DFT results

1. TaMnNiRh5 in Pmmm: PBEsol+SOC (remark: doubtful: it includes the strain energy of another functional's geometry) energy relative to the composition-weighted average of TaMnRh6 and TaMnNi6 in their P4/mmm forms 7.084 meV atom⁻¹